- h-boron nitride (P63/mmc, #194), pair made of N on the B site and the B vacancy, at the measured lattice, charge 0, spin 1/2, about Cs symmetry, nucleus: B with 3 N at 1.38 to 1.55 Å, 3.7 Å from the atom with the most spin: DFT-HSE06 (remark: in a test radical the isotropic part was over 25% off the all-electron value) smallest-magnitude ¹¹B A-tensor principal component -1.11 MHz, principal ¹¹B hyperfine coupling constant with the second-largest absolute value 1.90 MHz, ¹¹B principal hyperfine component Azz (largest in magnitude) 16.6 MHz, part of the ¹¹B hyperfine constant a_iso due to core-electron spin polarization -0.40 MHz
- hexagonal La2O3 (P-3m1), Y on La's site next to a vacancy of O, charge +2, on the O site with 4 La at 2.37 to 2.45 Å: DFT-r2SCAN (remark: such values missed their lab check) initial-state EB(defective) − EB(pristine) for O 1s, averaged over 3 atoms 2.0 Å from the defect center 0.20 eV, initial-state EB(defective) − EB(pristine) for O 1s, averaged over 3 atoms 3.3 Å from the defect center 0.21 eV, initial-state EB(defective) − EB(pristine) for O 1s, averaged over 3 atoms 3.9 Å from the defect center 0.31 eV, initial-state O 1s core-level binding energy shift relative to the pristine crystal for an atom 4.9 Å from the defect center 0.06 eV
- amorphous Ga-Zn oxide (Ga:Zn = 2:1), O atom (neighbours Ga at 1.86 Å (which has 4 O), Ga at 1.87 Å (4 O), Ga at 1.88 Å (4 O)), defect-free, quenched sample 8, 1 eV broadening, energy scale calibrated to ZnO's measured peak: r2SCAN with half a core hole (remark: not checked against measurements; a learned potential made the glass) absorption cross-section at the only O K-edge peak 1.49 Mb
- bare β-Ga2O3 (010) surface, C atom (in CH3; bonded to 3 H, and to Ga of the surface) of reacted AlMe2Cl (split into CH3AlCl (on Ga and O) and CH3 (on Ga)), adsorbed at an areal density of 0.73/nm²: HSE06 ΔSCF on r2SCAN+rVV10 geometries (remark: not checked against measurements; the surface is metastable, as it has a lower form; other products may be lower) C 1s photoelectron binding-energy shift ΔEb, taking C bonded to 3 H and Al in gaseous AlCl(CH3)2 as zero -0.83 eV